- Sn3Ge2SiN8 (space group Pm), C substituting for N (site 8 of 8), 12.5% C: revPBE+D3(BJ) net spin magnetisation per cell 1 Bohr magnetons, largest local spin magnetic moment μ_spin 0.232 Bohr magnetons
- rutile-type ZrO2 (space group P42/mnm), (001) surface, 4.8 Å film: HSE06@PBE ionization potential (IP) 5.9 eV